{"formula": "Pd₂Ge", "sg": "P31m", "case": "point defect Sn_{Pd} (11-fold site), 1 in every 18 substituted", "xc": "r²SCAN", "DOS near E_F (about ±0.4 eV) [states/eV per atom]": 0.236}
{"formula": "Mo₃VS₆Se₂", "sg": "P3m1", "xc": "LDA", "DOS near E_F (about ±0.4 eV) [states/eV per atom]": 0.220, "spin polarization near E_F [%]": -10.75, "largest atomic spin magnetic moment [Bohr magnetons]": 0.549}
{"formula": "Sr2Pd4CuGe3", "sg": "P-4m2", "xc": "HSEsol", "DOS near E_F (about ±0.4 eV) [states/eV per atom]": 0.436}
{"formula": "Hf₄CuSi", "sg": "P4/mcc", "case": "neutral point defect V_{Hf}, simulation box of 24 atoms", "xc": "PBEsol", "DOS near E_F (about ±0.4 eV) [states/eV per atom]": 0.953}
{"formula": "MnCoPd₃Ni₃", "sg": "P4mm", "case": "point defect Mg_{Mn}, 1 in every 4 substituted", "xc": "r²SCAN", "DOS near E_F (about ±0.4 eV) [states/eV per atom]": 0.770, "spin polarization near E_F [%]": -57.99, "cell spin magnetic moment [Bohr magnetons]": 31.52, "largest atomic spin magnetic moment [Bohr magnetons]": 3.851}
{"formula": "Y₂FeAl₆", "sg": "Fm3̄m", "xc": "r²SCAN", "remark": "doubtful", "DOS near E_F (about ±0.4 eV) [states/eV per atom]": 0.367, "spin polarization near E_F [%]": -32.14, "G_H [GPa]": 35.40, "modulus of elasticity (Hill average) [GPa]": 93.32, "c11 [GPa]": 201.3, "c12 [GPa]": 27.63}
{"formula": "Hf₄PtPd", "sg": "P4/mmm", "case": "point defect Zn_{Pt}, 1 in every 4 substituted", "xc": "HSE06", "DOS near E_F (about ±0.4 eV) [states/eV per atom]": 0.510}
{"formula": "LaMnGe", "sg": "P4/nmm", "case": "neutral point defect Mn_{La}, simulation box of 24 atoms", "xc": "HSE06", "remark": "doubtful: the result may owe much to the strain of another method's geometry", "DOS near E_F (about ±0.4 eV) [states/eV per atom]": 0.451, "spin polarization near E_F [%]": -43.93}
{"formula": "ordered Fe₃Ge₀.₅Si₀.₅", "sg": "P4/mmm", "case": "neutral point defect V_{Fe} (next to 8 Fe, 2 Ge and 2 Si), simulation box of 32 atoms", "xc": "N12", "DOS near E_F (about ±0.4 eV) [states/eV per atom]": 0.950, "spin polarization near E_F [%]": -53.23, "cell spin magnetic moment [Bohr magnetons]": 47.69, "largest atomic spin magnetic moment [Bohr magnetons]": 2.170}
{"formula": "L12-ordered CoPt₃", "case": "point defect Ge_{Pt}, 1 in every 24 substituted", "xc": "PBEsol", "DOS near E_F (about ±0.4 eV) [states/eV per atom]": 1.270, "spin polarization near E_F [%]": -46.93, "cell spin magnetic moment [Bohr magnetons]": 20.82, "largest atomic spin magnetic moment [Bohr magnetons]": 1.895}
{"formula": "Mo2C", "sg": "P-31m", "case": "N substituting for C (site 1 of 2), 1 in 9", "xc": "HSE06", "DOS near E_F (about ±0.4 eV) [states/eV per atom]": 0.519}
{"formula": "Sr3Cu2Zn2As4", "sg": "P-3m1", "xc": "PBEsol", "DOS near E_F (about ±0.4 eV) [states/eV per atom]": 0.103}
{"formula": "Pd₇Au", "sg": "Fm3̄m", "xc": "r2SCAN-L", "DOS near E_F (about ±0.4 eV) [states/eV per atom]": 1.611}
{"formula": "Si₄CGe₃", "sg": "Pmm2", "xc": "PBEsol+D3", "DOS near E_F (about ±0.4 eV) [states/eV per atom]": 0.098}
{"formula": "TiTaNb", "sg": "P3m1", "xc": "HSE06", "DOS near E_F (about ±0.4 eV) [states/eV per atom]": 1.069}
{"formula": "HfTa3C2", "sg": "C2/m", "xc": "LDA", "DOS near E_F (about ±0.4 eV) [states/eV per atom]": 0.525}
{"formula": "Ta₃Nb₂Fe", "sg": "Cmmm", "case": "neutral point defect V_{Ta} (next to 2 Fe, 6 Nb and 6 Ta), simulation box of 24 atoms", "xc": "PBEsol", "DOS near E_F (about ±0.4 eV) [states/eV per atom]": 0.996, "spin polarization near E_F [%]": 3.20, "cell spin magnetic moment [Bohr magnetons]": 1.111, "largest atomic spin magnetic moment [Bohr magnetons]": 0.792}
{"formula": "Ba₂La₄Sb₃O₂", "sg": "I4/mmm", "case": "neutral point defect V_{O}, simulation box of 33 atoms", "xc": "PBEsol", "DOS near E_F (about ±0.4 eV) [states/eV per atom]": 0.551}
{"formula": "Nb₂Fe₃Co", "sg": "P6₃/mmc", "case": "point defect Zn_{Fe}, 1 in every 18 substituted", "xc": "r2SCAN+rVV10", "DOS near E_F (about ±0.4 eV) [states/eV per atom]": 0.999, "spin polarization near E_F [%]": 12.00, "cell spin magnetic moment [Bohr magnetons]": 50.3, "largest atomic spin magnetic moment [Bohr magnetons]": 2.654}
{"formula": "Cu₃InO₆", "sg": "C2/m", "xc": "BLYP", "DOS near E_F (about ±0.4 eV) [states/eV per atom]": 0.654}
{"formula": "CaTiSb₂", "sg": "R3̄m", "xc": "r2SCAN+SOC", "DOS near E_F (about ±0.4 eV) [states/eV per atom]": 0.411}
{"formula": "Ta₃MoSi₂C₆", "sg": "P3m1", "case": "neutral point defect Si_{Mo}, simulation box of 48 atoms", "xc": "HSE06", "DOS near E_F (about ±0.4 eV) [states/eV per atom]": 0.266}
{"formula": "MnAl₃", "sg": "Fmmm", "xc": "HISS", "DOS near E_F (about ±0.4 eV) [states/eV per atom]": 0.339, "spin polarization near E_F [%]": -8.91, "largest atomic spin magnetic moment [Bohr magnetons]": 4.201}
{"formula": "dizirconium silicide (Zr₂Si)", "sg": "I4/mcm", "case": "point defect Na_{Si}, 1 in every 8 substituted", "xc": "r2SCAN+SOC", "DOS near E_F (about ±0.4 eV) [states/eV per atom]": 0.590}
{"formula": "Ti₂TaB₆", "sg": "P6/mmm", "case": "point defect P_{B}, 1 in every 18 substituted", "xc": "PBEsol", "DOS near E_F (about ±0.4 eV) [states/eV per atom]": 0.271}
{"formula": "TiW2NbO8", "sg": "Pmmm", "xc": "OFR2", "DOS near E_F (about ±0.4 eV) [states/eV per atom]": 0.493}
{"formula": "PdAl", "sg": "P2₁3", "case": "point defect Sn_{Pd}, 1 in every 32 substituted", "xc": "HSE06", "DOS near E_F (about ±0.4 eV) [states/eV per atom]": 0.122}
{"formula": "Ga₄N₃As", "sg": "Cm", "xc": "PBEsol", "DOS near E_F (about ±0.4 eV) [states/eV per atom]": 0.069}
{"formula": "YPt6B2", "sg": "P6/mmm", "xc": "SCAN+rVV10", "DOS near E_F (about ±0.4 eV) [states/eV per atom]": 0.298}
{"formula": "TaVGe", "sg": "P6̄2m", "case": "point defect Ti_{V}, 1 in every 9 substituted", "xc": "HSE06", "DOS near E_F (about ±0.4 eV) [states/eV per atom]": 0.201, "spin polarization near E_F [%]": 3.74, "cell spin magnetic moment [Bohr magnetons]": 11.92, "largest atomic spin magnetic moment [Bohr magnetons]": 1.723}
{"formula": "W₂Ir₃Co₃", "sg": "P6̄m2", "xc": "PBEsol", "DOS near E_F (about ±0.4 eV) [states/eV per atom]": 0.746, "spin polarization near E_F [%]": 3.47, "largest atomic spin magnetic moment [Bohr magnetons]": 0.521}
{"formula": "alpha-yttrium dicarbide", "xc": "HISS", "DOS near E_F (about ±0.4 eV) [states/eV per atom]": 0.214}